compound, case, method, remark, "core-level Ge 3d5/2 binding energy (from the vacuum level of the adsorbate-free surface, calibrated to one measured line) [eV]", core-level Ge 3d5/2 binding-energy shift (relative to the substrate's own line) [eV]
clean (100) surface of germanium with p(2×2) ordering of buckled dimers, "surface Ge atom (bonded to 3 Ge, and to Cl of the adsorbate; 0.5 Å below the adsorbate-free surface's top heavy atom) beside the adsorbed product of the step MoO2Cl2 → MoO2Cl* + Cl*, areal coverage of 0.78 per square nanometer", HSE06 ΔSCF on r²SCAN+rVV10 geometries, "its lab check passed, but had no case like this; a 3p hole stands in for the 3d one; the product may have lower forms", 34.35, 0.53
dimerized (100) surface of Si0.5Ge0.5 with (2×1) periodicity and one hydrogen atom adsorbed on each dimer atom, "surface Ge atom (bonded to H and 2 Ge, and to Sn of the adsorbate; 0.1 Å above the adsorbate-free surface's top heavy atom) beside reacted Sn(NMe2)4 (split into C6H18N3Sn (on Ge) and C2H6N (on Si)), areal coverage of 0.82 per square nanometer", PBEsol ΔSCF on r²SCAN+rVV10 geometries, "its lab check passed, but had no case like this; one random arrangement of the alloy; a 3p hole stands in for the 3d one; other products may be lower", 33.85, 0.16